Calculated properties

We ran PBEsol on HSE06 geometries on Mo on Ga's site in wurtzite GaN (P63mc) (charge +2, spin 1/2, about Cs symmetry, nucleus: Mo with 4 N at 1.90 to 1.93 Å, part of the defect and with the most spin) (remark: transition-metal guests' couplings missed their lab check; the orbital term is left out, and may be large) and found that its A_iso(⁹⁵Mo) is 46.0 MHz and its anisotropic ⁹⁵Mo hyperfine constant b (A∥ = a + 2b) is 28.4 MHz.